Crystal  Space group  System  Method  Remark  Result  experiment
WC2  P6422  -  DFT (PBE)  -  average DOS within approximately ±0.2 eV of the Fermi level 0.323 states/eV per atom  -
Ti2MoPtSi4  #6  at a pressure of 4 GPa  DFT-LDA  -  average DOS within approximately ±0.2 eV of the Fermi level 0.477 states/eV per atom  -
SnSi3C2Ge2  Cmm2  at 5 GPa  SCAN  -  average DOS within approximately ±0.2 eV of the Fermi level 0.188 states/eV per atom  -
PtNi3Al4  #123  -  PW91  -  average DOS within approximately ±0.2 eV of the Fermi level 0.393 states/eV per atom  -
PbRu2SnO6  #123  at a pressure of 2 GPa  DFT (PBEsol)  -  average DOS within approximately ±0.2 eV of the Fermi level 0.987 states/eV per atom  -
Mn2FeNi3  #47  uniaxial strain ∥ [100]: -1%  DFT (PBEsol)  -  average DOS within approximately ±0.2 eV of the Fermi level 1.242 states/eV per atom; spin polarisation near the Fermi level 31.36 %; highest spin magnetic moment among all atomic sites 2.318 Bohr magnetons  -
La3Ti3Al2C2  #99  -  DFT (PBE)  -  average DOS within approximately ±0.2 eV of the Fermi level 0.785 states/eV per atom  -
WNb3C2N2  Pm  -  r2SCAN meta-GGA  -  average DOS within approximately ±0.2 eV of the Fermi level 0.366 states/eV per atom  -
Fe4PtNi3  #123  under +2.25% shear between [001] and [110]  DFT (PBEsol)  -  average DOS within approximately ±0.2 eV of the Fermi level 0.655 states/eV per atom; spin polarisation near the Fermi level -34.82 %; highest spin magnetic moment among all atomic sites 2.627 Bohr magnetons; E_strain 2.457 meV per atom; shearing stress (τ) 3.045 GPa  -
molybdenum mononitride  #139  -  SCAN  doubtful: the k-mesh, or the interpolation on it, may be too coarse  average DOS within approximately ±0.2 eV of the Fermi level 0.444 states/eV per atom  -
TiVO4  Cmmm  -  SCAN  -  average DOS within approximately ±0.2 eV of the Fermi level 0.445 states/eV per atom; spin polarisation near the Fermi level 100 %; highest spin magnetic moment among all atomic sites 0.988 Bohr magnetons  -
CrTaS4  #187  at a pressure of 0.5 GPa  optB88-vdW  -  average DOS within approximately ±0.2 eV of the Fermi level 0.446 states/eV per atom  -
PdNiGe2  Pmc21  -1.5% uniaxial strain along [010]  PW91  -  average DOS within approximately ±0.2 eV of the Fermi level 0.250 states/eV per atom  -
NiAl2  Immm  -  WC  -  average DOS within approximately ±0.2 eV of the Fermi level 0.264 states/eV per atom; average Fermi velocity 7.750 10⁵ m/s  -
NiW  #123  -  WC  -  average DOS within approximately ±0.2 eV of the Fermi level 0.907 states/eV per atom; average Fermi velocity 4.230 10⁵ m/s  -
ThCr2Si2-type BaRu2As2  -  -  DFT (PBE)  -  average DOS within approximately ±0.2 eV of the Fermi level 0.346 states/eV per atom  -
La2PdCoSi4  #38  at a pressure of 16 GPa  r2SCAN meta-GGA  -  average DOS within approximately ±0.2 eV of the Fermi level 0.301 states/eV per atom  -
C15 CaPd2  Fd-3m  -  DFT (PBEsol)  -  average DOS within approximately ±0.2 eV of the Fermi level 0.577 states/eV per atom  -
Ga3PBiSb  #44  -  DFT (PBE)  doubtful  average DOS within approximately ±0.2 eV of the Fermi level 0.057 states/eV per atom  -
β-tin  #141  +1.5% isotropic strain within the (001) plane  PBE+SOC  -  average DOS within approximately ±0.2 eV of the Fermi level 0.514 states/eV per atom; average Fermi velocity 12.07 10⁵ m/s  -
HfZrCN  P3m1  on the lattice of HfMoCN  rSCAN  -  average DOS within approximately ±0.2 eV of the Fermi level 0.372 states/eV per atom; average Fermi velocity 4.504 10⁵ m/s  -
MnVAsBi  #156  -  WC  -  average DOS within approximately ±0.2 eV of the Fermi level 0.629 states/eV per atom; average Fermi velocity 2.217 10⁵ m/s; spin polarisation near the Fermi level -3.96 %; highest spin magnetic moment among all atomic sites 2.794 Bohr magnetons  -
PtNi3SiGe3  #6  -2% isotropic strain within the (001) plane  DFT (PBE)  -  average DOS within approximately ±0.2 eV of the Fermi level 0.328 states/eV per atom; E_strain 8.666 meV per atom; average in-plane normal stress (+ tensile, − compressive) -4.724 GPa  -
iron  #229  +1.6% isotropic strain within the (001) plane  WC  -  average DOS within approximately ±0.2 eV of the Fermi level 0.936 states/eV per atom; average Fermi velocity 4.317 10⁵ m/s; spin polarisation near the Fermi level 40.15 %; highest spin magnetic moment among all atomic sites 2.055 Bohr magnetons  unstrained Fe (Im-3m): ordered moment 2.2 μB (for Fe, polarized neutron diffraction)
NbMoCo6  #187  uniaxial strain ∥ [11-20]: -3.6%  BLYP  -  average DOS within approximately ±0.2 eV of the Fermi level 0.904 states/eV per atom; spin polarisation near the Fermi level 8.64 %; highest spin magnetic moment among all atomic sites 0.371 Bohr magnetons  -
C54 titanium disilicide  -  at a pressure of 5 GPa  DFT (PBE)  -  average DOS within approximately ±0.2 eV of the Fermi level 0.362 states/eV per atom  -
HfVRe  Imma  -1% uniaxial strain along [100]  DFT (PBEsol)  -  average DOS within approximately ±0.2 eV of the Fermi level 0.505 states/eV per atom; E_strain 1.121 meV per atom; uniaxial stress (tension positive) -2.096 GPa  -
Fe4RhCo3  #123  at a pressure of 9 GPa  revPBE  -  average DOS within approximately ±0.2 eV of the Fermi level 0.794 states/eV per atom; spin polarisation near the Fermi level -61.20 %; highest spin magnetic moment among all atomic sites 2.824 Bohr magnetons  -
BaNi2GeSn  I4mm  +3% uniaxial strain along [110], other dimensions held  DFT (PBE)  -  average DOS within approximately ±0.2 eV of the Fermi level 0.649 states/eV per atom; E_strain 4.001 meV per atom; uniaxial stress (tension positive) 2.072 GPa  -
IrRhAl  #47  -  DFT (PBEsol)  doubtful  average DOS within approximately ±0.2 eV of the Fermi level 1.030 states/eV per atom  -
BiRu2AlO6  R3  -  DFT-LDA  -  average DOS within approximately ±0.2 eV of the Fermi level 0.855 states/eV per atom  -
LaZnSn  #46  +1.6% uniaxial deformation along [010], cell otherwise fixed  DFT (PBEsol)  -  average DOS within approximately ±0.2 eV of the Fermi level 0.583 states/eV per atom  -